SevenNet-l3i5 (machine-learned potential) run on AlLa5O9 (No. 156) finished: lowest optical phonon at the zone centre (negative if imaginary) = -249.5 cm⁻¹
GFN1-xTB (tight binding) run on In6N5P (No. 8) finished: lowest optical phonon at the zone centre (negative if imaginary) = 39.85 cm⁻¹